First-principles data

With r2SCAN with a full core hole, we obtain for an O atom (of a hydroxyl; neighbours Ga at 1.88 Å (which has 4 O), In at 2.23 Å (6 O); H at 0.992 Å; 0.99 Å from the defect) at interstitial H (charge +1; as a hydroxyl; nearest metals Ga at 2.5 Å, Ga at 2.5 Å, In at 2.8 Å, In at 2.8 Å and Ga at 3.2 Å) in amorphous InGaZnO4 (1 eV broadening, energy scale calibrated to ZnO's measured peak) (remark: not checked against measurements; a learned potential made the glass; includes a lasting rearrangement of the glass) an O K-edge absorption intensity at the top of peak 1 of 3 (as a cross section) of 0.75 Mb, an O K-edge XAS peak cross-section (peak 2 of 3) of 1.53 Mb and a photoabsorption cross-section σ at the 3rd of 3 O K-edge peaks of 0.45 Mb.
With LAK with a full core hole on r2SCAN geometries, we obtain for an O atom (neighbours Ga at 1.85 Å (which has 5 O), Ga at 1.86 Å (4 O), Zn at 2.05 Å (5 O), Ga at 2.07 Å (6 O)) in amorphous oxide with a metal composition of In:Ga:Zn = 1:4:1 (melt-quench model no. 7, without defects, 1 eV smearing, energy calibration from the experimental ZnO peak position) (remark: not checked against measurements; a learned potential made the glass) an O K-edge absorption intensity at the top of peak 1 of 4 (as a cross section) of 1.40 Mb, an O K-edge XAS peak cross-section (peak 2 of 4) of 0.59 Mb, a photoabsorption cross-section σ at the 3rd of 4 O K-edge peaks of 0.58 Mb and an absolute height of the 4th of 4 oxygen K-edge XAS peaks of 0.52 Mb.